According to DFT-r2SCAN, RhPt₂Ge₄ (space group R3̄m, No. 166) has a rhodium 4d occupation number per atom of 8.4, a normalized first moment of the occupied Rh 4d projected density of states about EF of -2.85 eV, a platinum 5d occupation number per atom of 8.9, a normalized first moment of the occupied Pt 5d projected density of states about EF of -4.30 eV, a germanium 4s occupation number per atom of 1.5 and a normalized first moment of the occupied Ge 4s projected density of states about EF of -8.93 eV.

According to DFT-r2SCAN, Ni₁₄PtCu (space group Amm2, No. 38) has a nickel 3d occupation number per atom of 8.8, a normalized first moment of the occupied Ni 3d projected density of states about EF of -2.26 eV, a platinum 5d occupation number per atom of 9.0, a normalized first moment of the occupied Pt 5d projected density of states about EF of -4.28 eV, a copper 3d occupation number per atom of 9.7 and a normalized first moment of the occupied Cu 3d projected density of states about EF of -3.05 eV.

According to r2SCAN+rVV10, ordered NaSn₀.₅Ge₀.₅Cl₃ (space group R3, No. 146) has a tin 5s occupation number per atom of 1.9, a mean energy of the filled tin 5s states measured from the valence band edge of -4.25 eV, a tin 5p occupation number per atom of 1.4, a germanium 4s occupation number per atom of 1.9, a mean energy of the filled germanium 4s states measured from the valence band edge of -5.48 eV and a germanium 4p occupation number per atom of 1.6.

According to DFT-r2SCAN, Zn₂Ga₁₂Al₅ (space group C2/m, No. 12) has an aluminum 3p occupation number per atom of 1.9 and a normalized first moment of the occupied Al 3p projected density of states about EF of -4.53 eV.

At the DFT-r2SCAN level, Y₅O₄(SeO₃)₂Br₃ (space group C2/m, No. 12) shows an yttrium 4d occupation number per atom of 1.2, a mean energy of the filled yttrium 4d states measured from the valence band edge of -2.55 eV, a selenium 4p occupation number per atom of 2.1, a mean energy of the filled selenium 4p states measured from the valence band edge of -5.46 eV, a bromine 4p occupation number per atom of 5.5 and a mean energy of the filled bromine 4p states measured from the valence band edge of -0.94 eV.

At the DFT-r2SCAN level, Zr3Cu4Ge4 (space group Immm) shows a germanium 4p occupation number per atom of 3.3 and a normalized first moment of the occupied Ge 4p projected density of states about EF of -3.94 eV.

According to DFT-r2SCAN, Ba₈PdIn₂ (space group C2/m, No. 12) has a barium 5p occupation number per atom of 6.0, a normalized first moment of the occupied Ba 5p projected density of states about EF of -14.46 eV, a palladium 4d occupation number per atom of 9.7, a normalized first moment of the occupied Pd 4d projected density of states about EF of -2.50 eV, an indium 5s occupation number per atom of 1.7 and a normalized first moment of the occupied In 5s projected density of states about EF of -4.85 eV.

According to DFT-r2SCAN, La4Ti3O12 (space group P-1) has an oxygen 2p occupation number per atom of 4.8 and a mean energy of the filled oxygen 2p states measured from the valence band edge of -1.80 eV.

At the DFT-r2SCAN level, Li₂NiPdCd₂In₂ (space group P4̄m2, No. 115) shows a nickel 3d occupation number per atom of 9.0, a normalized first moment of the occupied Ni 3d projected density of states about EF of -1.50 eV, a palladium 4d occupation number per atom of 9.5, a normalized first moment of the occupied Pd 4d projected density of states about EF of -3.16 eV, a cadmium 4d occupation number per atom of 10 and a normalized first moment of the occupied Cd 4d projected density of states about EF of -9.19 eV.

According to DFT-r2SCAN, MnNi₄Al₃ (space group R3̄m, No. 166) has a manganese 3d occupation number per atom of 5.6, a normalized first moment of the occupied Mn 3d projected density of states about EF of -3.01 eV, a nickel 3d occupation number per atom of 8.9, a normalized first moment of the occupied Ni 3d projected density of states about EF of -2.41 eV, an aluminum 3p occupation number per atom of 2.5 and a normalized first moment of the occupied Al 3p projected density of states about EF of -4.32 eV.

According to r2SCAN+U, BiIn2CrO6 (space group R3) has a bismuth 6s occupation number per atom of 1.8, a mean energy of the filled bismuth 6s states measured from the valence band edge of -8.53 eV, a bismuth 6p occupation number per atom of 1.3, a mean energy of the filled bismuth 6p states measured from the valence band edge of -4.33 eV, an indium 5s occupation number per atom of 0.6 and a mean energy of the filled indium 5s states measured from the valence band edge of -5.65 eV.

According to DFT-r2SCAN, CaNiAu (space group Imma, No. 74) has a nickel 3d occupation number per atom of 9.0, a normalized first moment of the occupied Ni 3d projected density of states about EF of -1.33 eV, a gold 5d occupation number per atom of 9.7 and a normalized first moment of the occupied Au 5d projected density of states about EF of -5.17 eV.

At the DFT-r2SCAN level, IrBiP (space group P2₁/c, No. 14) shows an iridium 5d occupation number per atom of 7.9, a mean energy of the filled iridium 5d states measured from the valence band edge of -3.53 eV, a bismuth 6s occupation number per atom of 1.8, a mean energy of the filled bismuth 6s states measured from the valence band edge of -11.14 eV, a bismuth 6p occupation number per atom of 3.1 and a mean energy of the filled bismuth 6p states measured from the valence band edge of -3.40 eV.

At the DFT-r2SCAN level, Mn₂CoPtN (space group P4/mmm, No. 123) shows a manganese 3d occupation number per atom of 5.5, a normalized first moment of the occupied Mn 3d projected density of states about EF of -3.09 eV, a cobalt 3d occupation number per atom of 7.6, a normalized first moment of the occupied Co 3d projected density of states about EF of -2.25 eV, a platinum 5d occupation number per atom of 9.2 and a normalized first moment of the occupied Pt 5d projected density of states about EF of -3.26 eV.

At the r2SCAN+rVV10 level, C4H8CdCl2N8 (space group P21/c) shows a hydrogen 1s occupation number per atom of 0.5, a mean energy of the filled hydrogen 1s states measured from the valence band edge of -7.54 eV, a chlorine 3p occupation number per atom of 5.7 and a mean energy of the filled chlorine 3p states measured from the valence band edge of -1.45 eV.

According to DFT-r2SCAN, Pd2ZnAl6 (space group C2/m) has a palladium 4d occupation number per atom of 9.3, a normalized first moment of the occupied Pd 4d projected density of states about EF of -4.29 eV, a zinc 3d occupation number per atom of 9.9, a normalized first moment of the occupied Zn 3d projected density of states about EF of -8.06 eV, an aluminum 3p occupation number per atom of 2.3 and a normalized first moment of the occupied Al 3p projected density of states about EF of -4.56 eV.

According to DFT-r2SCAN, Zr₄InC₂S (space group P6̄m2, No. 187) has a zirconium 4d occupation number per atom of 2.9, a normalized first moment of the occupied Zr 4d projected density of states about EF of -2.92 eV, an indium 5s occupation number per atom of 1.2, a normalized first moment of the occupied In 5s projected density of states about EF of -5.17 eV, an indium 5p occupation number per atom of 2.2 and a normalized first moment of the occupied In 5p projected density of states about EF of -2.13 eV.

According to DFT-r2SCAN, La6Mg5Ga (space group Cmmm) has a gallium 4p occupation number per atom of 2.2 and a normalized first moment of the occupied Ga 4p projected density of states about EF of -1.35 eV.

At the DFT-r2SCAN level, Ru₂TaIn (space group P4/mmm, No. 123) shows an indium 5p occupation number per atom of 2.1 and a normalized first moment of the occupied In 5p projected density of states about EF of -4.35 eV.

At the DFT-r2SCAN level, MnCoNiZn (space group F-43m) shows a manganese 3d occupation number per atom of 5.8, a normalized first moment of the occupied Mn 3d projected density of states about EF of -2.20 eV, a cobalt 3d occupation number per atom of 8.0, a normalized first moment of the occupied Co 3d projected density of states about EF of -1.65 eV, a nickel 3d occupation number per atom of 8.9 and a normalized first moment of the occupied Ni 3d projected density of states about EF of -1.86 eV.

According to r2SCAN+rVV10, C₇H₁₄N₂O₄ (space group P1̄, No. 2) has a carbon 2p occupation number per atom of 2.7, a mean energy of the filled carbon 2p states measured from the valence band edge of -4.92 eV, a hydrogen 1s occupation number per atom of 0.6, a mean energy of the filled hydrogen 1s states measured from the valence band edge of -5.60 eV, an oxygen 2p occupation number per atom of 4.9 and a mean energy of the filled oxygen 2p states measured from the valence band edge of -2.70 eV.

According to DFT-r2SCAN, Cu₈Ag (space group I4/mmm, No. 139) has a copper 3d occupation number per atom of 9.8, a normalized first moment of the occupied Cu 3d projected density of states about EF of -2.95 eV, a silver 4d occupation number per atom of 9.8 and a normalized first moment of the occupied Ag 4d projected density of states about EF of -5.25 eV.

According to r2SCAN+rVV10, La₃MgGaSe₇ (space group P6₃, No. 173) has a lanthanum 5d occupation number per atom of 1.8, a lanthanum 4f occupation number per atom of 0.2, a mean energy of the filled lanthanum 4f states measured from the valence band edge of -1.42 eV, a gallium 4s occupation number per atom of 1.0, a mean energy of the filled gallium 4s states measured from the valence band edge of -7.18 eV and a gallium 4p occupation number per atom of 1.8.

According to DFT-r2SCAN, YMg₇Ag₅ (space group Imm2, No. 44) has an yttrium 4d occupation number per atom of 2.5, a normalized first moment of the occupied Y 4d projected density of states about EF of -1.37 eV, a silver 4d occupation number per atom of 9.9 and a normalized first moment of the occupied Ag 4d projected density of states about EF of -5.22 eV.